Simulation summary

- gas-phase reaction PH2(iPr) → PH2 + iPr: a collision-limit estimate on ωB97M(2)//PBE0-D3(BJ) (remark: not checked against measurements) log10 of the upper-bound first-order rate constant (s⁻¹) in the high-pressure limit at 200 °C -12.8, log10 of the upper-bound first-order rate constant (s⁻¹) in the high-pressure limit at 300 °C -7.3, log10 of the upper-bound first-order rate constant (s⁻¹) in the high-pressure limit at 400 °C -3.4
- the gas-phase reaction Ti(NMe2)3(NEt2) → Ti(NMe2)2(NEt2) + NMe2: a collision-limit estimate on r2SCAN-D4//PBE0-D3(BJ) (remark: not checked against measurements) log10 of the upper-bound first-order rate constant (s⁻¹) in the high-pressure limit at 200 °C -15.9, log10 of the upper-bound first-order rate constant (s⁻¹) in the high-pressure limit at 300 °C -9.7, log10 of the upper-bound first-order rate constant (s⁻¹) in the high-pressure limit at 400 °C -5.4
- gas-phase reaction NbI2 → NbI + I: a collision-limit estimate on r2SCAN-D4//PBE0-D3(BJ) (remark: not checked against measurements) log10 of the upper-bound first-order rate constant (s⁻¹) in the high-pressure limit at 200 °C -21.4, log10 of the upper-bound first-order rate constant (s⁻¹) in the high-pressure limit at 300 °C -14.9, log10 of the upper-bound first-order rate constant (s⁻¹) in the high-pressure limit at 400 °C -10.3
- gas-phase reaction CuCp(CO) → CuCp + CO: a collision-limit estimate on PBE0-D3(BJ) (remark: not checked against measurements) log10 of the upper-bound first-order rate constant (s⁻¹) in the high-pressure limit at 200 °C -4.6, log10 of the upper-bound first-order rate constant (s⁻¹) in the high-pressure limit at 300 °C -0.7, log10 of the upper-bound first-order rate constant (s⁻¹) in the high-pressure limit at 400 °C 2.1
- gas-phase reaction ZrCl3I → ZrCl2I + Cl: a collision-limit estimate on CCSD(T)//PBE0-D3(BJ) (remark: not checked against measurements) log10 of the upper-bound first-order rate constant (s⁻¹) in the high-pressure limit at 200 °C -34.5, log10 of the upper-bound first-order rate constant (s⁻¹) in the high-pressure limit at 300 °C -25.5, log10 of the upper-bound first-order rate constant (s⁻¹) in the high-pressure limit at 400 °C -19.1
- gas-phase reaction Ga(dmamp) → Ga + dmamp, dmamp: 1-dimethylamino-2-methyl-2-propoxo: a collision-limit estimate on PBE0-D3(BJ) (remark: not checked against measurements) log10 of the upper-bound first-order rate constant (s⁻¹) in the high-pressure limit at 200 °C -27.4, log10 of the upper-bound first-order rate constant (s⁻¹) in the high-pressure limit at 300 °C -19.6, log10 of the upper-bound first-order rate constant (s⁻¹) in the high-pressure limit at 400 °C -14.1
- the gas-phase reaction GeH3I → GeH3 + I: a collision-limit estimate on CCSD(T)//PBE0-D3(BJ) (remark: not checked against measurements) log10 of the upper-bound first-order rate constant (s⁻¹) in the high-pressure limit at 200 °C -13.9, log10 of the upper-bound first-order rate constant (s⁻¹) in the high-pressure limit at 300 °C -8.7, log10 of the upper-bound first-order rate constant (s⁻¹) in the high-pressure limit at 400 °C -5.0
- gas-phase reaction La(acnac)3 → La(acnac)2 + acnac, acnac: 4-methylamino-3-penten-2-onato: a collision-limit estimate on ωB97M(2)//PBE0-D3(BJ) (remark: not checked against measurements; the functionals disagree widely) log10 of the upper-bound first-order rate constant (s⁻¹) in the high-pressure limit at 200 °C -33.3, log10 of the upper-bound first-order rate constant (s⁻¹) in the high-pressure limit at 300 °C -23.9, log10 of the upper-bound first-order rate constant (s⁻¹) in the high-pressure limit at 400 °C -17.2
- gas-phase reaction SiF3(NEtMe) → SiF3 + NEtMe: a collision-limit estimate on CCSD(T)//PBE0-D3(BJ) (remark: not checked against measurements) log10 of the upper-bound first-order rate constant (s⁻¹) in the high-pressure limit at 200 °C -29.6, log10 of the upper-bound first-order rate constant (s⁻¹) in the high-pressure limit at 300 °C -21.0, log10 of the upper-bound first-order rate constant (s⁻¹) in the high-pressure limit at 400 °C -15.0
- the gas-phase reaction MgCpPh → MgCp + Ph: a collision-limit estimate on ωB97M(2)//PBE0-D3(BJ) (remark: not checked against measurements) log10 of the upper-bound first-order rate constant (s⁻¹) in the high-pressure limit at 200 °C -16.2, log10 of the upper-bound first-order rate constant (s⁻¹) in the high-pressure limit at 300 °C -10.3, log10 of the upper-bound first-order rate constant (s⁻¹) in the high-pressure limit at 400 °C -6.1
- the gas-phase reaction Hf(nPr)(NMe2)3 → Hf(NMe2)3 + nPr: a collision-limit estimate on PBE0-D3(BJ) (remark: not checked against measurements) log10 of the upper-bound first-order rate constant (s⁻¹) in the high-pressure limit at 200 °C -13.2, log10 of the upper-bound first-order rate constant (s⁻¹) in the high-pressure limit at 300 °C -7.4, log10 of the upper-bound first-order rate constant (s⁻¹) in the high-pressure limit at 400 °C -3.3
- gas-phase reaction AuCl(C2Me2) → AuCl + butyne, C2Me2: 2-butyne, butyne: 2-butyne: a collision-limit estimate on CCSD(T)//PBE0-D3(BJ) (remark: not checked against measurements) log10 of the upper-bound first-order rate constant (s⁻¹) in the high-pressure limit at 200 °C -4.3, log10 of the upper-bound first-order rate constant (s⁻¹) in the high-pressure limit at 300 °C -0.6, log10 of the upper-bound first-order rate constant (s⁻¹) in the high-pressure limit at 400 °C 2.1
- gas-phase reaction Ag(C5Me5) → Ag + C5Me5: a collision-limit estimate on ωB97M-V//PBE0-D3(BJ) (remark: not checked against measurements) log10 of the upper-bound first-order rate constant (s⁻¹) in the high-pressure limit at 200 °C 5.1, log10 of the upper-bound first-order rate constant (s⁻¹) in the high-pressure limit at 300 °C 7.2, log10 of the upper-bound first-order rate constant (s⁻¹) in the high-pressure limit at 400 °C 8.6
- gas-phase reaction Pt(CO)3(PF3) → Pt(CO)2(PF3) + CO: a collision-limit estimate on ωB97M(2)//PBE0-D3(BJ) (remark: not checked against measurements; at the collision or kT/h limit) log10 of the upper-bound first-order rate constant (s⁻¹) in the high-pressure limit at 400 °C 13.1
- the gas-phase reaction ZnCl(OSiH3) → ZnCl + OSiH3: a collision-limit estimate on CCSD(T)//PBE0-D3(BJ) (remark: not checked against measurements) log10 of the upper-bound first-order rate constant (s⁻¹) in the high-pressure limit at 200 °C -31.6, log10 of the upper-bound first-order rate constant (s⁻¹) in the high-pressure limit at 300 °C -22.9, log10 of the upper-bound first-order rate constant (s⁻¹) in the high-pressure limit at 400 °C -16.8
- gas-phase reaction W(CF3)F5 → WF5 + CF3: a collision-limit estimate on ωB97M-V//PBE0-D3(BJ) (remark: not checked against measurements) log10 of the upper-bound first-order rate constant (s⁻¹) in the high-pressure limit at 200 °C 2.2, log10 of the upper-bound first-order rate constant (s⁻¹) in the high-pressure limit at 300 °C 5.3, log10 of the upper-bound first-order rate constant (s⁻¹) in the high-pressure limit at 400 °C 7.4